Formula	System	Method	e33^clamped-ion [C/m2]	e33 (internal-strain contribution) [C/m2]	Clamped-ion elastic stiffness C33 [GPa]
Sr,W-codoped polar orthorhombic Hf₀.₅Zr₀.₅O₂ (Pca2₁) with 6.25% Sr and 6.25% W on the cation sites	stress-free, one quasi-random Hf14Zr14Sr2W2O64 cell, single domain, axis 1 the long one and 3 along the polarization as counted from fluorite	r2SCAN+rVV10	0.62	-2.42	433
Mg and W co-doped wurtzite GaN (12.5% and 4.17% of cation sites, respectively)	stress-free, one quasi-random Ga40Mg6W2N48 cell, single domain	r2SCAN+rVV10	-0.80	1.76	428
Mg,Ta-codoped polar orthorhombic ZrO₂ (Pca2₁) with 6.25% Mg and 12.5% Ta on the cation sites	stress-free, one quasi-random Zr26Ta4Mg2O64 cell, single domain, axis 1 the long one and 3 along the polarization as counted from fluorite	r2SCAN+rVV10	0.62	-2.36	432
polar orthorhombic (Pca21) HfO₂ with Ba on 6.25% of the cation sites and compensating vacancies on 3.12% of the O sites	(111) film at -2% biaxial strain, one quasi-random Hf30Ba2O62 cell, single domain, axis 1 the long one and 3 along the polarization as counted from fluorite	r2SCAN+rVV10	0.53	-2.69	442
zirconium-doped wurtzite ZnO (2.08% of the cation sites) with 2.08% compensating cation vacancies	stress-free, one quasi-random Zn46ZrO48 cell, single domain	r2SCAN+rVV10	-0.62	2.08	305